Simulation summary

a-InGaZnO$_{4}$ cooled at a rate of 270 × 10¹² K/s, O atom (neighbours Ga at 1.90 Å (which has 5 O), Ga at 2.00 Å (5 O), In at 2.16 Å (4 O); 3.54 Å from the defect) at an O vacancy holding one H (charge 0; as H on metal; the missing O was bonded to 2 In and 1 Ga; nearest metals In at 2.0 Å, Zn at 2.2 Å, Zn at 2.6 Å, Zn at 2.7 Å and Ga at 2.9 Å) | HSE06 on r2SCAN geometries (remark: not checked against measurements; a learned potential made the glass; it may ionize in a larger cell) | isotropic ¹⁷O hyperfine coupling: -66.5 MHz | principal ¹⁷O hyperfine value (smallest in size): -55.4 MHz | principal ¹⁷O hyperfine value (middle in size): -55.8 MHz | principal ¹⁷O hyperfine value (largest in size): -88.2 MHz
single F-for-O substitution in an amorphous oxide with cation composition In:Ga:Zn = 3:2:1, on O site, pre-defect bond distances to Zn/In/In = 2.01/2.04/2.10 Å | DD-PBE0 (remark: a learned potential made the glass; not checked against measurements; one site in one model) | transition level below conduction band (+1/-1): -0.36 eV
α-cristobalite SiO2(101) with 4.9 single silanols per nm², surface O atom (bonded to H and Si, and to Ga of the adsorbate; donating an H bond to O; level with the adsorbate-free surface's top heavy atom) beside intact adsorbed GaEt3, coverage 0.61 per nm² | r2SCAN on r2SCAN+rVV10 geometries | Bader charge of O (ground state): -1.49 e | Bader charge of O (with the core hole, counting its charge): -1.04 e
bare ruthenium(0001), reaction HfI4 → HfI3* + I* at a full inhibitor layer of butanethiol (bound by BuSH → C4H9S* + ½ H2; 5.7 per nm²), less one molecule per cell,, supercell area of 1.57 nm² | optB88-vdW//r2SCAN+rVV10 (remark: not checked against measurements; the top may be a constrained point on the way into the layer) | transition-state energy (relative to the separated reactants): 2.49 eV | shift of the transition-state energy by the inhibitor (inhibited less uninhibited surface, each at its best site): 7.13 eV
clean (111) surface of iridium, Mo atom (in C4MoO4; bonded to 4 C, and to 3 Ir of the surface) of reacted Mo(CO)6 (split into C4MoO4 (on Ir) and 2 × CO (on Ir)), 0.98 nm⁻² coverage | r2SCAN+rVV10 (remark: other products may be lower) | shortest bond length Mo-C: 1.97 Å | longest bond length Mo-C: 2.14 Å | shortest bond length Mo-Ir (to the surface): 2.62 Å | longest bond length Mo-Ir (to the surface): 2.85 Å | height above the adsorbate-free surface's top heavy atom: 2.3 Å
W(110) with its terrace covered by 3.5 Cl per nm², etch step *WCl5 + *Cl → WCl6(g) (the W is an adatom, and takes Cl from the terrace), cell area 1.13 nm² | r2SCAN+rVV10 | zero-point correction to the reaction energy (to the separated products): -0.03 eV
zinc-blende SiC, Ni-on-Si substitution, total magnetization (μB): 2 for q = 0, 3 for q = -1 | r2SCAN (remark: this method missed its lab check) | transition level above valence band (0/-1): 0.85 eV | transition level below conduction band (0/-1): 0.87 eV
gaseous GeH2(OMe)2⁻, doublet, anion of: dimethoxygermane | ωB97X-D3(BJ) (remark: the ion is at best metastable) | O-Ge-O angle: 170 degrees